Compound & System & Functional & Remark & Result \\
\hline
the gas-phase reaction Zr(NHMe)(NMe2)3 → ZrH(NMe2)3 + HN=CH2 & - & PBE0-D3(BJ) & - & magnitude of the transition state's imaginary frequency 147 cm-1; C-H distance in the transition state (breaking bond) 2.428 Å; Zr-N distance in the transition state (breaking bond) 2.532 Å; Zr-H distance in the transition state (forming bond) 1.927 Å \\
gas-phase reaction MoEt6 + NH3 → MoEt5(NH2) + C2H6 & - & PBE0-D3(BJ) & - & magnitude of the transition state's imaginary frequency 1442 cm-1; N-H distance in the transition state (breaking bond) 1.313 Å; Mo-C distance in the transition state (breaking bond) 2.621 Å; C-H distance in the transition state (forming bond) 1.392 Å; Mo-N distance in the transition state (forming bond) 2.181 Å \\
gas-phase reaction WOCl4 + NH3 → WOCl3(NH2) + HCl & - & PBE0-D3(BJ) & - & magnitude of the transition state's imaginary frequency 589 cm-1; N-H distance in the transition state (breaking bond) 1.513 Å; W-Cl distance in the transition state (breaking bond) 2.839 Å; Cl-H distance in the transition state (forming bond) 1.416 Å; W-N distance in the transition state (forming bond) 2.015 Å \\
gas-phase reaction EtCpH → cyclo[C(CHCH3)CHCHCHCH] + H2 & EtCpH: 1-ethylcyclopentadiene & PBE0-D3(BJ) & - & magnitude of the transition state's imaginary frequency 2584 cm-1; shortest C-H distance in the transition state (breaking bond) 1.546 Å; longest C-H distance in the transition state (breaking bond) 1.642 Å; H-H distance in the transition state (forming bond) 0.969 Å \\
gas-phase reaction Ta(NEt2)5 + HF → TaF(NEt2)4 + HNEt2 & - & PBE0-D3(BJ) & - & magnitude of the transition state's imaginary frequency 86 cm-1; F-H distance in the transition state (breaking bond) 1.049 Å; Ta-N distance in the transition state (breaking bond) 2.199 Å; N-H distance in the transition state (forming bond) 1.424 Å; Ta-F distance in the transition state (forming bond) 3.190 Å \\
the gas-phase reaction Ga(OMe)3 + H2S → Ga(OMe)2(SH) + MeOH & - & PBE0-D3(BJ) & - & magnitude of the transition state's imaginary frequency 480 cm-1; S-H distance in the transition state (breaking bond) 1.480 Å; Ga-O distance in the transition state (breaking bond) 1.868 Å; O-H distance in the transition state (forming bond) 1.466 Å; Ga-S distance in the transition state (forming bond) 2.487 Å \\
gas-phase reaction GeH3(NHtBu) → GeH3(NH2) + Me2C=CH2 & - & PBE0-D3(BJ) & - & magnitude of the transition state's imaginary frequency 1074 cm-1; C-H distance in the transition state (breaking bond) 1.723 Å; N-C distance in the transition state (breaking bond) 1.626 Å; N-H distance in the transition state (forming bond) 1.130 Å \\
gas-phase reaction SiH3Me + HF → SiH3F + CH4 & - & PBE0-D3(BJ) & - & magnitude of the transition state's imaginary frequency 995 cm-1; F-H distance in the transition state (breaking bond) 1.222 Å; Si-C distance in the transition state (breaking bond) 2.122 Å; C-H distance in the transition state (forming bond) 1.312 Å; Si-F distance in the transition state (forming bond) 1.957 Å \\
gas-phase reaction Ge(NEtMe)4 + NH3 → Ge(NH2)(NEtMe)3 + HNEtMe & - & PBE0-D3(BJ) & - & magnitude of the transition state's imaginary frequency 1016 cm-1; N-H distance in the transition state (breaking bond) 1.365 Å; Ge-N distance in the transition state (breaking bond) 2.051 Å; N-H distance in the transition state (forming bond) 1.201 Å; Ge-N distance in the transition state (forming bond) 2.184 Å \\
gas-phase reaction Si(iPr)Cl3 → SiHCl3 + propene & - & PBE0-D3(BJ) & - & magnitude of the transition state's imaginary frequency 488 cm-1; C-H distance in the transition state (breaking bond) 1.842 Å; Si-C distance in the transition state (breaking bond) 2.123 Å; Si-H distance in the transition state (forming bond) 1.543 Å \\
gas-phase reaction MoO(OiPr)4 → MoO(OH)(OiPr)3 + propene & - & PBE0-D3(BJ) & - & magnitude of the transition state's imaginary frequency 901 cm-1; C-H distance in the transition state (breaking bond) 1.208 Å; O-C distance in the transition state (breaking bond) 2.348 Å; O-H distance in the transition state (forming bond) 1.570 Å \\
gas-phase reaction B(NEt2)3 + H2S → B(NEt2)2(SH) + HNEt2 & - & PBE0-D3(BJ) & - & magnitude of the transition state's imaginary frequency 108 cm-1; S-H distance in the transition state (breaking bond) 2.199 Å; B-N distance in the transition state (breaking bond) 1.599 Å; N-H distance in the transition state (forming bond) 1.046 Å; B-S distance in the transition state (forming bond) 2.723 Å \\
gas-phase reaction Rh(acac)3 + NH3 → Rh(NH2)(acac)2 + Hacac & acac: acetylacetonato & PBE0-D3(BJ) & - & magnitude of the transition state's imaginary frequency 314 cm-1; N-H distance in the transition state (breaking bond) 1.662 Å; Rh-O distance in the transition state (breaking bond) 2.106 Å; O-H distance in the transition state (forming bond) 1.050 Å; Rh-N distance in the transition state (forming bond) 1.985 Å \\
the gas-phase reaction MnCp2 + HF → MnCpF + CpH & - & PBE0-D3(BJ) & a ground state's spin is unsure & magnitude of the transition state's imaginary frequency 896 cm-1; F-H distance in the transition state (breaking bond) 1.203 Å; Mn-C distance in the transition state (breaking bond) 3.142 Å; C-H distance in the transition state (forming bond) 1.368 Å; Mn-F distance in the transition state (forming bond) 2.025 Å \\
the gas-phase reaction RhCl(CO)2 + H2 → RhH(CO)2 + HCl & - & PBE0-D3(BJ) & - & magnitude of the transition state's imaginary frequency 448 cm-1; H-H distance in the transition state (breaking bond) 1.916 Å; Rh-Cl distance in the transition state (breaking bond) 2.477 Å; Cl-H distance in the transition state (forming bond) 1.302 Å; Rh-H distance in the transition state (forming bond) 1.631 Å \\
gas-phase reaction Sb(NEtMe)3 + H2O → Sb(NEtMe)2(OH) + HNEtMe & - & PBE0-D3(BJ) & - & magnitude of the transition state's imaginary frequency 840 cm-1; O-H distance in the transition state (breaking bond) 1.278 Å; Sb-N distance in the transition state (breaking bond) 2.200 Å; N-H distance in the transition state (forming bond) 1.209 Å; Sb-O distance in the transition state (forming bond) 2.527 Å \\
gas-phase reaction AlH(CH3)2 → Al(CH2)(CH3) + H2 & - & PBE0-D3(BJ) & - & magnitude of the transition state's imaginary frequency 794 cm-1; C-H distance in the transition state (breaking bond) 1.769 Å; Al-H distance in the transition state (breaking bond) 1.808 Å; H-H distance in the transition state (forming bond) 0.923 Å \\
gas-phase reaction PH2(OiPr) → PH + iPrOH & - & PBE0-D3(BJ) & - & magnitude of the transition state's imaginary frequency 1459 cm-1; P-H distance in the transition state (breaking bond) 1.622 Å; P-O distance in the transition state (breaking bond) 1.888 Å; O-H distance in the transition state (forming bond) 1.179 Å \\
gas-phase reaction La(iPr-amd)3 + H2O → La(OH)(iPr-amd)2 + HiPr-amd & iPr-amd: N,N'-diisopropylacetamidinato & PBE0-D3(BJ) & - & magnitude of the transition state's imaginary frequency 509 cm-1; O-H distance in the transition state (breaking bond) 1.145 Å; La-N distance in the transition state (breaking bond) 3.009 Å; N-H distance in the transition state (forming bond) 1.354 Å; La-O distance in the transition state (forming bond) 2.472 Å \\